When a C vacancy with added 3 H near the interface of SiO2 on the polar faces of 4H-SiC (3.8 Å into the 4H-SiC from interface 1, the Si face, (0001), of 4H-SiC against SiO2) is calculated with HSE (remark: one site in one model; shallow levels aren't counted), the q(E$_{F}$ = E$_{VBM}$), 4H-SiC is 1 e and the thermodynamically stable charge state with the Fermi level at the 4H-SiC CBM is -1 e.